Calculated properties

2L MoSSe (SeMoS–SMoSe, AbA BcB stacking), compressive normal stress of 2 GPa across the layers, letters run bottom to top, capital letters denote anions; r2SCAN+rVV10 (remark: not checked against measurements); electron transfer from the lower layer to the upper: 3.35 ×10¹² cm⁻²